Simulation summary

Task: estimate the HSE06 on r2SCAN geometries result for an O atom (bonded to 2 In and 2 Zn; 2.73 Å from the defect) at interstitial H (charge -1; as H on metal; nearest metals Zn at 1.6 Å, Zn at 1.8 Å, Ga at 3.0 Å, Zn at 3.4 Å and Zn at 3.4 Å) in melt-quenched amorphous InGaZnO₄ (quench rate 3 K/ps) (remark: such values missed their lab check; a learned potential made the glass; usually not the lowest form at this charge; includes a lasting rearrangement of the glass).
Answer: C_Q(¹⁷O) 3.70 MHz